Relaxed structures from a DFT study of Sc on Hf's site next to W on Hf's site in HfO2 (P21/c)

They can include metastable forms, forms that only their symmetry keeps from distorting, and reference structures, such as a clean host or a free molecule. Many lattices were held, and may come from another functional. Learned potentials proposed many of the starting structures, and made any amorphous part.

A supercell with the defect (46 Hf, 96 O, 1 Sc and 1 W atoms, net moment 1 μB), relaxed in HSE06:
144
Lattice="-4.2489 10.3633 -5.2169 4.2489 10.3633 5.2169 11.0918 -5.1816 -5.2374" pbc="T T T"
Sc 7.748 5.382 -8.935
O 6.224 6.522 -7.913
O 6.638 3.822 -7.718
O 6.66 9.034 -7.727
O 8.497 0.9 -7.057
O 3.377 6.062 -7.044
O 8.647 6.069 -6.979
O 8.485 11.239 -7.046
Hf 5.104 4.972 -6.77
Hf 5.087 10.139 -6.762
Hf 7.281 2.367 -6.343
Hf 2.194 7.55 -6.307
Hf 7.316 7.554 -6.315
O 9.078 3.51 -6.073
O 9.016 -1.702 -6.026
O 3.914 3.47 -6.028
O -1.219 8.667 -5.993
O 3.904 8.651 -6.022
O 9.014 8.661 -6.032
O 10.815 -3.896 -5.381
O 5.752 1.261 -5.357
O 10.849 1.269 -5.354
O 10.799 6.403 -5.393
O 10.857 11.607 -5.352
O 0.623 6.434 -5.337
O 5.743 6.433 -5.337
O 0.63 11.616 -5.338
O 5.744 11.613 -5.345
O 6.235 3.924 -5.12
O 1.102 9.098 -5.087
O 6.227 9.094 -5.126
O 8.064 1.736 -4.46
O 2.938 6.89 -4.427
O 8.04 6.903 -4.431
O -2.182 12.09 -4.426
O 2.938 12.073 -4.434
O 8.058 12.081 -4.434
Hf 4.654 2.811 -4.151
Hf 9.757 7.985 -4.157
Hf 9.781 13.19 -4.156
Hf 9.795 -2.401 -4.146
Hf 9.776 2.803 -4.135
Hf -0.465 7.977 -4.139
Hf 4.654 7.984 -4.147
Hf -0.493 13.153 -4.147
Hf 4.653 13.171 -4.148
Hf 6.892 0.219 -3.708
Hf 11.986 0.215 -3.709
Hf 1.76 5.39 -3.695
Hf 6.87 5.397 -3.702
Hf 11.98 5.398 -3.715
Hf 1.759 10.585 -3.696
Hf 6.88 10.582 -3.711
Hf 11.983 10.574 -3.716
Hf 6.876 15.764 -3.704
O 8.599 -0.877 -3.424
O 3.475 4.304 -3.413
O 8.589 4.303 -3.431
O 3.46 9.473 -3.41
O 8.589 9.484 -3.419
O 3.47 14.666 -3.415
O 8.591 14.679 -3.427
O -1.59 9.488 -3.316
O 10.419 6.515 -2.753
O 5.315 1.334 -2.741
O 10.422 1.338 -2.74
O 0.209 6.534 -2.726
O 5.308 6.515 -2.727
O 0.161 11.652 -2.712
O 5.311 11.696 -2.74
O 10.425 11.69 -2.741
O 5.308 16.879 -2.731
O 5.786 -1.332 -2.497
O 0.662 3.848 -2.497
O 5.786 3.848 -2.508
O 10.902 3.842 -2.527
O 5.782 9.028 -2.512
O 10.901 9.03 -2.508
O 0.661 14.186 -2.502
O 5.783 14.211 -2.506
O 0.627 9.067 -2.448
O 2.509 0.877 -1.827
O 7.628 0.882 -1.835
O 2.503 6.053 -1.811
O 7.621 6.054 -1.822
O 12.721 6.057 -1.836
O 2.512 11.247 -1.83
O 7.619 11.236 -1.828
O 2.497 16.421 -1.814
W -0.933 10.11 -1.552
Hf 4.217 -0.216 -1.533
Hf -0.895 4.96 -1.522
Hf 4.219 4.959 -1.527
Hf 9.334 4.967 -1.544
Hf 4.223 10.148 -1.54
Hf 9.33 10.14 -1.541
Hf -0.892 15.327 -1.53
Hf 4.205 15.322 -1.533
Hf 1.322 2.359 -1.07
Hf 6.44 2.376 -1.095
Hf 11.563 2.373 -1.092
Hf 1.335 7.552 -1.081
Hf 6.438 7.553 -1.091
Hf 11.563 7.559 -1.095
Hf 1.305 12.714 -1.095
Hf 6.447 12.74 -1.096
Hf 1.313 17.934 -1.081
O 3.04 3.466 -0.806
O 8.158 3.465 -0.813
O 13.258 3.475 -0.818
O 8.152 8.645 -0.808
O 3.038 8.654 -0.802
O 3.026 13.821 -0.805
O 4.87 6.439 -0.118
O 9.993 6.439 -0.132
O 4.875 11.621 -0.128
O 0.239 3.937 0.117
O 5.351 3.922 0.102
O 10.465 3.926 0.097
O 0.195 9.139 0.064
O 5.352 9.107 0.101
O 10.46 9.111 0.106
O 0.235 14.27 0.115
O 5.343 14.283 0.108
O 0.227 19.456 0.087
O 2.055 6.919 0.799
O 7.184 6.891 0.788
O 12.305 6.901 0.786
O 2.041 12.081 0.788
O 7.194 12.075 0.779
O 2.066 17.27 0.8
Hf 3.786 7.997 1.081
Hf 8.899 7.987 1.074
Hf 3.778 13.167 1.073
Hf 6.001 5.393 1.52
Hf 6.008 10.583 1.516
O 2.613 4.321 1.801
O 2.599 9.491 1.805
O 7.719 9.478 1.809
O 2.607 14.671 1.809
O 4.438 6.516 2.49
O 4.442 11.694 2.477
O 4.917 9.032 2.707
Hf 3.358 10.156 3.7
